When the potassium monophosphide(100) surface (space group #19) (d_slab = 12.0 Å) is calculated with DFT-r2SCAN (remark: doubtful: the gap is so narrow that the bands may be crossed or inverted), the calculated direct gap E_g,dir is 0.094 eV.